DFT results

Formula; Symmetry; Case; Theory; Remark; E_surf [J m-2]
nickel monophosphide (NiP); Pbca; (010) facet, 6.9-Å-thick slab; PBE; doubtful: it includes the strain energy of another functional's geometry; 0.83
TiSiC₂; P3m1; (112̄0) facet, 8.0-Å-thick slab; vdW-DF-C09; doubtful: it includes the strain energy of another functional's geometry; 2.46